At the LAK on r2SCAN geometries level, an O atom (bonded to 1 In, 1 Ga and 1 Zn; 3.05 Å from the defect) at interstitial H (charge +1; as a hydroxyl; nearest metals Ga at 2.3 Å, Zn at 2.4 Å, Zn at 2.6 Å, In at 2.8 Å and In at 2.8 Å) in non-crystalline InGaZnO$_{4}$ (remark: such values missed their lab check; a learned potential made the glass; includes a lasting rearrangement of the glass) shows a quadrupole coupling C_Q of ¹⁷O of 5.47 MHz.

At the optB88-vdW//rev-vdW-DF2 level, SiHF$_{2}$(a) → SiHF(a) + F(a) on NiSi(111)-Ni/Si (remark: not checked against measurements) shows a reaction energy (each species adsorbed separately) of -0.34 eV.

At the HSE06 on r2SCAN geometries level, F-43m InAs containing 5.6×10²⁰ cm⁻³ of Si_As defects (3.12% of As sites) (non-SOC calculation, ordered array of charge-neutral dopants, undoped r2SCAN+rVV10 cell parameters) (remark: not checked against measurements) shows a Fermi level below the valence band edge of 0.183 eV and a Fermi level below the conduction band edge of 0.552 eV.

According to PBE0-D3(BJ), the gas-phase reaction SnMe3(NHMe) → SnMe3 + NHMe has a Sn-N distance to the leaving ligand in the reactant of 2.042 Å, a total Wiberg-Mayer bond order to the leaving ligand of 0.81, a relaxed force constant of the bond that breaks of 252 N/m, a Bader charge on the leaving ligand in the reactant of -0.57 e and an electronic dissociation energy to unrelaxed fragments of 296 kJ/mol.

At the ωB97X-D3(BJ) level, the gas-phase oxidative addition MoCp2 + CH3OH → MoH(CH3O)Cp2 shows a Hirshfeld charge on the Mo in the first reactant of 0.36 e, a O-H distance (reacting bond in the second reactant) of 0.96 Å, a O-H Mayer bond order (reacting bond in the second reactant) of 0.98 and a Hirshfeld charge on the O in the second reactant of -0.26 e.

According to transition-state theory on r2SCAN+rVV10, the reaction [C4H9S]* + HfCl4 → Cl* + [C4H9S]HfCl3 at a full inhibitor layer of butanethiol (bound by BuSH + OH* → C4H9S* + H2O; 3.0 per nm²), less one molecule per cell, on hydroxylated monoclinic ZrO2(-111), with 4.5 bridging OH per nm² (1.33 nm² cell, gas at 10 Pa) (remark: not checked against measurements; from a constrained structure, not a true saddle; the adsorbed product is only the whole precursor, with a bridging ligand; the products lie above the transition state; the top may be a constrained point on the way into the layer; with estimated vibrations) has a log10 of the net rate per site in s⁻¹, ignoring competing reactions (150 °C) of -18.5, a log10 of the net rate per site in s⁻¹, ignoring competing reactions (250 °C) of -11.2 and a log10 of the net rate per site in s⁻¹, ignoring competing reactions (350 °C) of -6.2.

According to rev-vdW-DF2//r2SCAN+rVV10, the reaction OH(surface) + HCl(g) → Cl(surface) + H2O(g) on hydroxylated bixbyite Y$_{2}$O$_{3}$(111) surface bearing 3.1 bridging OH/nm², after 2.1 OH/nm² were substituted by Cl (surface unit cell of 1.94 nm²) (remark: not checked against measurements) has a mean reaction energy (from zero up to this coverage) of -0.83 eV and a mean reaction energy (from 1.0 per nm² up to this coverage) of -0.69 eV.

At the binary-encounter-Bethe (BEB) theory on Hartree-Fock orbitals with an ωB97M-V threshold level, gaseous Cu(acac)(NCMe) (name: (acetonitrile)(acetylacetonato)copper) (remark: not checked against measurements; its ionization threshold is unsure; Hartree-Fock's electronic state may differ from DFT's) shows a total electron-impact ionization cross section at 50 eV of 20.7 Å², a total electron-impact ionization cross section at 70 eV of 22.8 Å², a total electron-impact ionization cross section at 100 eV of 23.1 Å², a total electron-impact ionization cross section at 200 eV of 19.7 Å², a total electron-impact ionization cross section at 500 eV of 12.5 Å² and a total electron-impact ionization cross section at 1000 eV of 7.84 Å².

At the HSE06-D3(BJ)//r2SCAN+rVV10 level, the reaction SiH2Cl* → SiH2* + Cl* (decomposition of an adsorbed fragment; the group's Cl moves to a surface Si atom that is three or more bonds from its site, and its Si atom bonds to a surface Si atom that is bonded to its site) at two neighbouring rebonded atoms at a step's foot (Si-SiH2Cl and Si-Cl) on otherwise clean Si(001)-2×1 with rebonded SB steps (4.73 nm² cell) (remark: not checked against measurements; a bare dimer is flat rather than buckled in some state; the steps were kept buckled, though a level form with spins is lower in some methods) shows a reaction energy of -0.58 eV.

According to r2SCAN+rVV10, the reaction O-H* + SiH3(NiPr2) → O-SiH3* + HNiPr2 (first ligand exchange) on Ge(100)-(2×1), with one OH and one H on each dimer, and every OH on the same side of the row (1.28 nm² cell) (remark: this method missed its lab check on barriers; a higher saddle may lie on the way; the by-product is still bonded) has a reverse barrier (from the adsorbed products) of 0.35 eV.

At the DFT (r2SCAN) level, interstitial N at the coincidence interface of tetragonal MoSi2(110) with bcc Ta(110) (most stable interstitial site, one solute atom per 1.06 nm², matched at 3:7 surface cells, rotated by 24.7°, Ta strained by 1.4% and -3.1%) (remark: not checked against measurements; an idealized interface, with no sites tried inside the Ta) shows a segregation energy from an interstitial site in bulk MoSi2 (negative if bound) of -5.39 eV.

At the r2SCAN+rVV10 level, an isolated Na atom on unsupported graphene with a divacancy whose rim has 4 C sites occupied by N (remark: this method missed its lab check) shows a binding energy (at its deepest site, against the free atom, positive if bound) of 3.61 eV, an energy relative to the free atom (at the transition state for passing through) of -2.60 eV, an energy relative to bulk Na (at its deepest site) of -2.47 eV, an energy relative to bulk Na (at the transition state for passing through) of -1.46 eV, an energy relative to an adatom on the pristine sheet (at its deepest site) of -2.68 eV and an energy relative to an adatom on the pristine sheet (at the transition state for passing through) of -1.67 eV.